Simulation summary

With GGA-PBE, we obtain for Si₃Ge₂Sn (112̄0) (space group P3m1, trigonal) (6.0 Å layer with hydrogen surface passivation) (remark: doubtful: it includes the strain energy of another functional's geometry) a surface formation energy with respect to the bulk and H₂ molecules of 0.176 J m-2. With MACE-MPA-0 (machine-learned potential), we obtain for IrNiSi2 (space group Pmn21) a lowest zone-center optical phonon frequency (negative if imaginary) of 90.11 cm⁻¹. With GGA-PBE, we obtain for GaAlSb2 (space group Cm) an incompressibility of 47 GPa. Calculations on a neutral Sc vacancy in CsScBr2Cl (space group Cmmm) (under +2.25% of biaxial strain in the (110) plane, 30-atom cell, from the pure elements) with GGA-PBE (remark: doubtful: it includes the strain energy of another functional's geometry) yield a defect formation energy of -1.15 eV.